Simulation summary

[r2SCAN+SOC] La5SnGe2 (space group Fmmm): density of states within about 0.4 eV of the Fermi energy = 1.073 states/eV per atom
[r²SCAN] CrPS3Te (space group C2/m), atomically thin sheet, 1L: magnetic moment per atom = 0.50 μB per atom
[r²SCAN] LiZrPtGa (space group F-43m), neutral V_Zr center, 32-atom cell, chemical potentials of the pure elements: formation energy = 1.98 eV
[PBEsol] Pd12Ag3Cu (space group P4/mmm), neutral V_Ag center (site 2 of 2), 32-atom cell, chemical potentials of the pure elements: formation energy = 1.63 eV
[PBEsol] Mg5Ag6Al (space group C2/m), neutral Al-on-Ag antisite (next to 6 Ag, 1 Al and 7 Mg), 24-atom cell, from the pure elements: formation energy = 0.77 eV
[r2SCAN+SOC] PtCu (space group Pmc21), Au substituting for Pt (next to 9 Cu and 3 Pt), 1 in 12: density of states within about 0.4 eV of the Fermi energy = 0.640 states/eV per atom
[PBEsol] Sr2HfSnO6 (space group I4/m), In substituting for Sn, 1 in 4: total spin moment m_s of the cell = 0.903 Bohr magnetons, largest local spin magnetic moment μ_spin = 0.089 Bohr magnetons
[HSE06] Cu2ZnGeS2Te2 (space group C2), P_S center, 1/8 substitution: calculated widest DOS gap near the Fermi level E_F = 0.609 eV, calculated highest occupied to lowest unoccupied eigenvalue gap = 0.000 eV
[HSE06] ordered Mg0.625Zn0.375O (space group R-3m), Cd_Zn center (site 1 of 2), doped with 16.7% cadmium: length of lattice vector a = 3.006 Å, c-axis lattice parameter = 59.22 Å, mean distance between the dopant and its 6 nearest neighbours = 2.302 Å, relative change in volume per atom = 2.082 %
[PBEsol] Mg4AuZn3 (space group R-3m), (10-10) surface, 6.6 Å film: surface energy = 0.99 J/m^2
[PBEsol] ordered Mg2In2.5Ga0.5, film with its surfaces parallel to the (001) planes, thickness t ≈ 14 Å (ordered-cell indices) (remark: doubtful): density of states within about 0.2 eV of the Fermi energy = 0.391 states/eV per atom
[vdW-DF] (11-20) BaLaNO surface (space group R3m), film thickness 9.4 Å: calculated energy gap = 1.19 eV
[r2SCAN+rVV10] ZrPt3Se5Te3 (space group P3m1), I substituting for Se (site 5 of 5), 1 in 15: length of lattice vector a = 3.865 Å, c-axis lattice parameter = 22.63 Å, mean distance between the dopant and its 3 nearest neighbours = 3.049 Å, relative change in volume per atom = 1.911 %
[PBEsol] Fe5Pt5Pd2, film with its surfaces parallel to the (100) planes, thickness ≈ 12 Å, indices referred to the ordered cell, Mn substituted for the outermost Fe: magnetic moment per atom = 1.50 μB per atom
[HSE06] CaZrO3, film with its surfaces parallel to the (010) planes, thickness ≈ 10 Å, indices referred to the ordered cell, Zn substituted for the outermost Ca: electron affinity (EA) = 3.17 eV
[optB88-vdW+U] cubic perovskite SrFeO3, Zr_Sr center, doped with 25% zirconium: density of states within about 0.4 eV of the Fermi energy = 0.160 states/eV per atom, spin polarization around the Fermi energy = 94.69 %, total spin moment m_s of the cell = 18 Bohr magnetons, largest local spin magnetic moment μ_spin = 4.014 Bohr magnetons
[rVV10] (11-20) YGaN2 surface (space group P3m1), film thickness 7.0 Å: IP = 3.91 eV
[HSE06] In6As5P (space group P31m): calculated energy gap = 0.61 eV
[r²SCAN] Ti5Se4 (space group I4/m), Bi_Ti center (7-fold site), doped with 20% bismuth: mean distance between the dopant and its 7 nearest neighbours = 3.097 Å, relative change in volume per atom = 21.34 %
[PBEsol] Zr5CN4 (space group Immm), neutral B interstitial, 30-atom cell, from the pure elements: formation energy = 3.84 eV
[r2SCAN+D4] (100) FrCuO surface (space group Cmcm), film thickness 6.1 Å: surface energy = 0.25 J/m^2
[rev-vdW-DF2] BaPdN (space group P4_2/mmc), neutral H_i center, 24-atom supercell: density of states within about 0.4 eV of the Fermi energy = 0.443 states/eV per atom
[r²SCAN] (11-20) NiAl5 surface (space group P-3m1), film thickness 7.0 Å (remark: doubtful): density of states within about 0.2 eV of the Fermi energy = 0.385 states/eV per atom
[PBEsol] Mn4Co8Si3Ge (space group Pm-3m): E_form = -0.43 eV/atom